Computed values

compound  symmetry  method  density [g/cm³]  energy above competing phases [meV/atom]  cohesive energy [eV/atom]  states at Fermi level [per eV per atom]  measured
AlPt$_3$  I4/mcm  r2SCAN  17.23  -32  5.89  0.48  AlPt3 (phase not stated): density = 17.453 g/cm³ (X-ray)